Simulation summary

PBE gives lithium cobalt fluoride (LiCoF4) (P2_1/c, monoclinic) (remark: not the ground state) a minimum interatomic distance of 1.839 Å.
LDA gives a (010) slab of Bi3SbS2Te4 (Cm, monoclinic) (6.3 Å film) an E_vac − E_VBM of 5.12 eV.
PBE+D3(BJ) gives a sheet of Sc2Te3 (R-3m) (1 layer) a ΔHf of -1.10 eV/atom.
PBEsol gives a (110) slab of ordered Ge0.5Si0.5O2 (C222_1, orthorhombic) (10.0 Å film) an E_vac − E_CBM of 4.48 eV.